{"compound": "TlSrIO6", "space_group": "P-6c2, hexagonal", "system": "temperature: 300", "method": "PET-OMAD, anharmonic (SCPH) (on a structure that the potential relaxed and DFT didn't)", "lowest static frequency in the superlattice at 300 K by SCPH in a learned potential [cm⁻¹]": 26, "static frequency of the softest mode that doubles the cell at 300 K by SCPH in a learned potential [cm⁻¹]": 26, "anharmonicity σ at 300 K by SCPH in a learned potential": 0.23, "vibrational free energy at 300 K by SCPH in a learned potential [meV per atom]": 21.3, "temperature from which it is stable by SCPH in a learned potential [K]": 0.0}
{"compound": "Cs2RbLuCl6", "space_group": "Fm-3m, cubic", "method": "r2SCAN0", "formation energy [eV per atom]": -2.5}